DFT results

At the r2SCAN meta-GGA level, Nb4SnGeB2 (space group #187) shows a ħω_p (intraband, unscreened) of 3.76 eV, a smallest principal Drude plasma energy ħω_p of 3.55 eV, a first (lowest) plasmon energy of 19.57 eV, an absorptance averaged over the solar spectrum in the opaque limit of 48 %, a visible light transmittance of a 10 nm film of 26 % and a hyperbolic spectral bandwidth Δ(ħω) of 0.00 eV.

According to r2SCAN meta-GGA, MoCoP2 (space group P63/mmc) has a ħω_p (intraband, unscreened) of 4.42 eV, a smallest principal Drude plasma energy ħω_p of 4.19 eV, a first (lowest) plasmon energy of 22.11 eV, an onset of interband transitions of 0.69 eV, an absorptance averaged over the solar spectrum in the opaque limit of 49 % and a visible light transmittance of a 10 nm film of 27 %.